Calculated properties

| formula | system | method | remark | ΔG‡(80 °C, largest rise from reactants or any earlier minimum) [kJ/mol] | common logarithm of the transition-state theory (TST) rate per bond per second with 1 molar pre-associated etchant at 80 °C | ΔG‡(160 °C, largest rise from reactants or any earlier minimum) [kJ/mol] | common logarithm of the transition-state theory (TST) rate per bond per second with 1 molar pre-associated etchant at 160 °C |
|---|---|---|---|---|---|---|---|
| the aqueous cleavage of the Si-O bond of Si(OH)3-OB(OH)3⁻ (a cluster model of borosilicate glass) by HF with H3PO4 | 3 further explicit waters, etchant at 1 mol/L, its parts already together, associative path | ωB97M-V/SMD//B3LYP-D4 | this method missed its lab check; the change with temperature is unreliable | 55.0 | 4.7 | 56.7 | 6.1 |